Q: What does PBEsol give for AuNi<sub>2</sub>CuN (space group P4/mmm, tetragonal)?
A: The in-plane ρλ product is 10.46 10⁻¹⁶ Ω m², the c-axis resistivity–mean free path product is 27.94 10⁻¹⁶ Ω m², the Hill-averaged Poisson ratio is 0.346, the polycrystalline longitudinal sound velocity is 5.221 km s⁻¹, the speed of sound (shear waves, polycrystal) is 2.532 km s⁻¹ and the θ<sub>D</sub> from elastic constants is 380.6 K.

Task: estimate the rMS-RPBEl result for Pt<sub>2</sub>Si (space group I4/mmm, tetragonal).
Answer: in-plane ρλ product 17.63 10⁻¹⁶ Ω m² and c-axis resistivity–mean free path product 6.079 10⁻¹⁶ Ω m²

Task: estimate the PBEsol result for AgCuLa<sub>2</sub>Ge<sub>2</sub> (space group P-6m2, hexagonal).
Answer: in-plane ρλ product 41.69 10⁻¹⁶ Ω m², c-axis resistivity–mean free path product 108.6 10⁻¹⁶ Ω m², Hill-averaged Poisson ratio 0.259, polycrystalline longitudinal sound velocity 4.441 km s⁻¹, speed of sound (shear waves, polycrystal) 2.534 km s⁻¹ and θ<sub>D</sub> from elastic constants 297.9 K

Task: estimate the PBEsol result for AlZn<sub>3</sub>Sr (space group I4mm, tetragonal).
Answer: in-plane ρλ product 10.55 10⁻¹⁶ Ω m², c-axis resistivity–mean free path product 11.95 10⁻¹⁶ Ω m², Hill-averaged Poisson ratio 0.296, polycrystalline longitudinal sound velocity 4.259 km s⁻¹, speed of sound (shear waves, polycrystal) 2.292 km s⁻¹ and θ<sub>D</sub> from elastic constants 280.8 K

Task: estimate the optPBE-vdW result for Au<sub>3</sub>Pt (space group P-6m2, hexagonal).
Answer: in-plane ρλ product 8.140 10⁻¹⁶ Ω m² and c-axis resistivity–mean free path product 13.36 10⁻¹⁶ Ω m²

Task: estimate the WC result for Li (space group Im-3m) (-2.4% uniaxial strain along [001]).
Answer: in-plane ρλ product 9.677 10⁻¹⁶ Ω m² and c-axis resistivity–mean free path product 9.649 10⁻¹⁶ Ω m²

Task: estimate the r²SCAN result for NbAuAl (space group P-6m2).
Answer: in-plane ρλ product 15.87 10⁻¹⁶ Ω m², c-axis resistivity–mean free path product 19.04 10⁻¹⁶ Ω m² and ΔE (vs. P63/mmc phase) 33.18 meV per atom

Task: estimate the r²SCAN result for LaLuPS (space group R3m).
Answer: in-plane ρλ product 17.64 10⁻¹⁶ Ω m² and c-axis resistivity–mean free path product 16.87 10⁻¹⁶ Ω m²

Task: estimate the PBEsol result for PdAgN2 (space group R-3m) (on the lattice of PdAgO2).
Answer: in-plane ρλ product 9.563 10⁻¹⁶ Ω m² and c-axis resistivity–mean free path product 10.93 10⁻¹⁶ Ω m²

Q: What does PBEsol give for TaHfSi<sub>2</sub> (space group P4/mmm, tetragonal)?
A: The in-plane ρλ product is 7.268 10⁻¹⁶ Ω m² and the c-axis resistivity–mean free path product is 7.495 10⁻¹⁶ Ω m².

Q: What does r²SCAN give for ZrAgCu (space group P-6m2)?
A: The in-plane ρλ product is 12.11 10⁻¹⁶ Ω m² and the c-axis resistivity–mean free path product is 8.723 10⁻¹⁶ Ω m².

Task: estimate the r²SCAN result for Cu<sub>2</sub>Ta (space group P6/mmm, hexagonal).
Answer: in-plane ρλ product 30.46 10⁻¹⁶ Ω m² and c-axis resistivity–mean free path product 7.371 10⁻¹⁶ Ω m²